| Formula | Case | Method | Remark | E_form,min + E_mig (long-range), charge +2 [eV] |
|---|---|---|---|---|
| an O vacancy in amorphous InGaZnO4 of low density (5.53 g/cm³) | 168-atom sample no. 5, Fermi level at the conduction band minimum, against ½O2 | HSE06 hybrid DFT | a learned potential made the glass; not checked against measurements; corrected for the glass's own relaxation | 3.94 |